First-principles data

crystal	symmetry	system	functional	remark	substitution energy [eV]
D022 TaAl3	-	substitutional Na impurity at the Ta site (Na_Ta), sublattice concentration 1/9	HSE06 hybrid DFT	-	2.9
BaLaZn2Si2	P-3m1	substitutional Cd impurity at the Zn site (Cd_Zn), sublattice concentration 1/8	DFT (PBEsol)	-	0.4
NbPtCu4	F-43m	substitutional Au impurity at the Cu site (Au_Cu), sublattice concentration 1/16	MACE-MPA-0 (machine-learned potential)	-	0.5
BeCu2SiTe4	I-42m	substitutional Bi impurity at the Te site (Bi_Te), sublattice concentration 1/16	r2SCAN+D4	doubtful	1.2
TiIr4Zn2Ga	P4/mmm	Mo substituting for Ti, 1 in 4	r2SCAN meta-GGA	-	2.7
D03 Fe3Ga	-	substitutional Ge impurity at the Ga site (Ge_Ga), sublattice concentration 1/8	TM	doubtful: it includes the strain energy of another functional's geometry	-0.2
MgV2O4	I4_1/amd	substitutional Li impurity at the vanadium site (Li_V), sublattice concentration 1/8	r2SCAN+D3(BJ)-ATM	doubtful: the reference from which the result counts may be unsound	0.3
fluorite-type PtSn2	Fm-3m	substitutional Mn impurity at the Sn site (Mn_Sn), sublattice concentration 1/16	DFT-LDA	doubtful: it includes the strain energy of another functional's geometry	1.1
BaPdGeSi2	I4mm	substitutional In impurity at the Ge site (In_Ge), sublattice concentration 1/5	r2SCAN meta-GGA	-	0.1
Ag2SiTe3	Cm	substitutional Hg impurity at the Ag site (Hg_Ag), sublattice concentration 1/12	WC	doubtful: it includes the strain energy of another functional's geometry	0.2
AuAs2F12	P-1	substitutional O impurity at the F site (O_F) (site 5 of 6), sublattice concentration 1/24	OFR2	doubtful: it includes the strain energy of another functional's geometry	1.5
SrNb2V2O11	Cm	substitutional Ta impurity at the vanadium site (Ta_V) (site 1 of 2), sublattice concentration 1/4	r2SCAN meta-GGA	-	-0.9
Mg2Y	I4_1/amd	substitutional Lu impurity at the Y site (Lu_Y), sublattice concentration 1/8	r2SCAN+SOC	doubtful: it includes the strain energy of another functional's geometry	0.2
La2CuAl6Si4	R-3m	substitutional Sr impurity at the La site (Sr_La), sublattice concentration 1/8	HSE06 hybrid DFT	-	0.8
Mg2AuGa2	C2/m	substitutional Al impurity at the Mg site (Al_Mg) (9-fold site), sublattice concentration 1/12	r2SCAN+SOC	doubtful: it includes the strain energy of another functional's geometry	0.6
ZrSiC2	P3m1	substitutional Nb impurity at the Zr site (Nb_Zr), sublattice concentration 1/9	PET-OMAD-S+D3(BJ) (machine-learned potential)	-	0.0
vacancy-ordered double perovskite K2RuBr6	-	substitutional Se impurity at the Br site (Se_Br), sublattice concentration 1/24	r2SCAN meta-GGA	doubtful: the cells may be in different spin or electronic states, so their differences needn't come from the stated change	1.1
Sc3NiGa2Al3	P31m	Cd substituting for Ga, 1 in 6	PET-OMat-S (machine-learned potential)	-	1.3
LaCu4Ga	F-43m	substitutional Ni impurity at the Cu site (Ni_Cu), sublattice concentration 1/16	MACE-MPA-0 (machine-learned potential)	-	-0.2
L10 NiPt	P4/mmm	substitutional Al impurity at the Ni site (Al_Ni), sublattice concentration 1/16	DFT (PBEsol)	-	-2.3
ZnIn2S2Se2	P1	substitutional Cu impurity at the Zn site (Cu_Zn), sublattice concentration 1/5	r2SCAN meta-GGA	-	1.9
Ba4Zr3O10	I4/mmm	substitutional Br impurity at the O site (Br_O) (site 3 of 4), sublattice concentration 1/20	MACE-MPA-0 (machine-learned potential)	-	3.0
RhPCl2	-	substitutional As impurity at the P site (As_P) in a sheet, sublattice concentration 1/9	AM05	doubtful: it includes the strain energy of another functional's geometry	0.8
Ti2TaRu4Al	P4/mmm	substitutional Pd impurity at the Ru site (Pd_Ru), sublattice concentration 1/16	r2SCAN meta-GGA	-	1.0